Computed values

When the point defect v_Te[0] (next to 2 Hf and 1 Ta) in monoclinic Hf2TaSe3Te3 in Cm, no. 8 (27 atoms per supercell, pure elements as reference) is calculated with r2SCAN+D3(BJ), the E_f is 2.85 eV. We ran GGA-PBEsol on the point defect B_i[0] in hexagonal Ta4Co3 in P6/mmm, no. 191 (28-atom simulation cell, Co-rich chemical potentials) and found that its E_f is 0.32 eV. We ran r²SCAN on the point defect v_Al[0] in rhombohedral CuAlF6 in R-3, no. 148 (32 atoms per supercell, pure elements as reference) and found that its E_f is 18.07 eV. When the point defect P_Ir[0] in cubic IrPTe in P2_13, no. 198 (24 atoms per supercell, pure elements as reference) is calculated with GGA-PBEsol, the E_f is 3.05 eV. When the point defect v_Ti[0] in tetragonal TiCo4Al3 in I4/mmm, no. 139 (32 atoms per supercell, pure elements as reference) is calculated with r²SCAN, the E_f is 3.83 eV. We ran HSE on the point defect Ru_Si[0] in tetragonal Sc4Ru3Si in P4/mmm, no. 123 (32 atoms per supercell, pure elements as reference) (remark: doubtful: it includes the strain energy of another functional's geometry) and found that its E_f is 0.55 eV. We ran PET-OMAD-S (machine-learned potential) on a neutral Te vacancy in TaW3Se6Te2 in P-6m2 (36-atom cell, from the pure elements) (remark: doubtful: it includes the strain energy of another functional's geometry) and found that its E_f is 2.52 eV. When the point defect O_i[0] in hexagonal BaHSI in P6_3mc, no. 186 (32 atoms per supercell, pure elements as reference) is calculated with LDA (remark: doubtful: it includes the strain energy of another functional's geometry), the E_f is -1.55 eV.